First-principles data

## tetragonal Cs4 S5 U1 (I4)
r²SCAN+rVV10 results
enthalpy of formation: -1.5 eV per atom

## monoclinic Ag1 In1 Se3 Zr1 (P2₁/m)
r²SCAN+rVV10 results
ΔE(VB1–VB2): 0.42 eV

## β-iron disilicide
r2SCAN meta-GGA results
ΔE(VB1–VB2): 0.21 eV

## CaZn2TeO6 (R3)
r2SCAN meta-GGA results
valence-band hole effective mass within the ab plane: 7.5 m_0
hole effective mass along the c axis: 6.3 m_0

## cubic Au1 Ga1 Hf1 (F4̄3m)
r2SCAN meta-GGA results
B_0: 137 GPa

## orthorhombic Al5 Ni6 Ti1 (Immm)
r2SCAN meta-GGA results
colour parameter L*: 75
CIELAB a*: 1
CIE 1976 b* coordinate: 2
C*_ab: 2

## orthorhombic Ag3 Pd3 Pt2 (Immm)
r2SCAN meta-GGA results
number of electrons in occupied 4d states per Pd atom: 9.4
band center ε_4d − E_F of occupied Pd states: -2.12 eV
number of electrons in occupied 5d states per Pt atom: 9.1
band center ε_5d − E_F of occupied Pt states: -2.57 eV
number of electrons in occupied 4d states per Ag atom: 9.8
band center ε_4d − E_F of occupied Ag states: -4.23 eV

## HgTi2Br6 (C2/m)
HSE06 hybrid DFT results
maximum absolute local magnetic moment on Ti (atomic-sphere integration): 0.87 Bohr magnetons